First-principles data

the gas-phase dissociative ionization e⁻ + butyrolactone → C4H5O2⁺ (SMILES O=C1[CH]CCO1) (rearranged) + H + 2 e⁻, parent molecule: γ-butyrolactone
functional: ωB97M-V//ωB97X-D3(BJ)
thermochemical threshold energy at 0 K: 12.39 eV

gaseous IrH(PF3)2⁺, cation of: hydridobis(trifluorophosphine)iridium
functional: ωB97M-V//ωB97X-D3(BJ)
ground-state spin multiplicity: 2

CH3O(ads) → CH3(ads) + O(ads) on the Ru(10-11) surface
functional: harmonic transition-state theory on RPBE//rev-vdW-DF2
log10 of the forward rate constant in s⁻¹ (200 °C): -0.2
log10 of the forward rate constant in s⁻¹ (300 °C): 2.2
log10 of the forward rate constant in s⁻¹ (400 °C): 3.8
log10 of the backward rate constant in s⁻¹ (300 °C, per site at unit coverages): -5.7

a-InGaZnO4 cooled at a rate of 270 × 10¹² K/s, O atom (bonded to 2 Ga and 1 Zn; 3.09 Å from the defect) at interstitial H (charge +1; as a hydroxyl; nearest metals Zn at 2.3 Å, Zn at 2.4 Å, Ga at 2.5 Å, Ga at 2.8 Å and In at 3.2 Å)
functional: HSE06 on r²SCAN geometries
remark: such values missed their lab check; a learned potential made the glass
quadrupole coupling C_Q of ¹⁷O: 4.91 MHz

CH3C(CH2)CH2(ads) → CH3C(CH)CH2(ads) + H(ads) on RhAl(110) with mixed Al/Rh termination
functional: rev-vdW-DF2
C-H distance in the transition state (breaking bond): 1.65 Å
magnitude of the transition state's imaginary frequency (rigid slab): 782 cm-1
net Bader charge on the adsorbate in the transition state: -0.78 e
zero-point correction to the forward barrier: -0.17 eV

zinc oxide, oxygen–zinc divacancy (Vac(O)–Vac(Zn)), charge +2, spin 1, about Cs symmetry, nucleus: Zn with 4 O at 1.94 to 2.01 Å, 2.01 Å from the atom with the most spin, mean of 2 alike, the higher in isotropic coupling's size of 2 such
functional: r²SCAN on HSE06 geometries
quadrupole coupling eQVzz/h of ⁶⁷Zn: 11.3 MHz
net spin on the atom (in its Voronoi cell): 0.017 electrons

single In atom on freestanding 1H-WSe2 monolayer with one Se vacancy in the top Se layer, where it lands from above
functional: r²SCAN+rVV10
remark: this method missed its lab check
height above the sheet's mid-plane: 2.83 Å

N dopant at the O site of amorphous Ga-Zn-O with cation ratio Ga:Zn = 2:1, at an O site originally bonded to Ga at 1.85 Å, Ga at 1.92 Å, Zn at 2.20 Å, Zn at 2.24 Å
functional: DD-PBE0
remark: a learned potential made the glass; not checked against measurements, and a related check on crystals missed; one site in one model; may include the glass's own relaxation
transition level below conduction band (+1/-1): 2.04 eV
transition level above valence band (+1/-1): 2.58 eV

alpha-silicon nitride, lithium-on-silicon substitution (Li(Si)), on the 6c site with 4 N neighbours at a mean 1.74 Å
functional: r²SCAN with HSE06 band edges + a polaron self-interaction correction
remark: an unsure finite-size correction; a charge may not be stable; the host's gap may be too narrow
transition level above valence band (-2/-3): 2.88 eV
transition level below conduction band (-2/-3): 3.26 eV

gaseous SnCl3(acac), name: (acetylacetonato)trichlorotin
functional: ωB97M-V//ωB97X-D3(BJ)
change in the cation's energy on relaxing from the neutral's geometry: -0.64 eV
change in the anion's energy on relaxing from the neutral's geometry: -1.11 eV

adsorbed CNC on Co(0001)
functional: rev-vdW-DF2
remark: this method missed its lab check
formation energy (against CH4(g), NH3(g) and H2(g)): 4.37 eV

polar orthorhombic Hf0.5Zr0.5O2 (space group Pca2₁), (111) film at -3% biaxial strain, one quasi-random Hf16Zr16O64 cell, uniform polarization reversal with the polar and spacer layers swapping roles
functional: r²SCAN+rVV10
volume per cation site (at the transition state): 33.10 Å³
theoretical band gap (at the transition state): 4.72 eV